Simulation summary

Task: estimate the DFT-PBEsol result for monoclinic Li₂CrOF₅ (Cm).
Answer: average volume per atom 11 Å^3/atom

Q: What does r²SCANh give for cubic Ba₄Zr₃PbO₁₂ (Im-3m) (-1.6% uniaxial strain along [111])?
A: The average volume per atom is 15 Å^3/atom.

Task: estimate the SevenNet-0 (machine-learned potential) result for orthorhombic CoNiB (Fmmm).
Answer: average volume per atom 9 Å^3/atom

Q: What does DFT-r2SCAN give for orthorhombic HfZrTa₂N₂ (Imma)?
A: The average volume per atom is 14 Å^3/atom.

Q: What does DFT-HSE06 give for γ-Nb₄N₃ (I4/mmm)?
A: The average volume per atom is 12 Å^3/atom.

Task: estimate the rVV10 result for trigonal TiMo₃S₆Te₂ (P3m1) (+1.5% biaxial strain in the (0001) plane).
Answer: average volume per atom 21 Å^3/atom

Task: estimate the HSE12s+SOC result for cubic Sc₄NO₃ (Pm-3m).
Answer: average volume per atom 11 Å^3/atom

Task: estimate the DFT-HSE06 result for monoclinic Zn₅S₃Te₂ (C2) (+1.5% uniaxial strain along [010]).
Answer: average volume per atom 23 Å^3/atom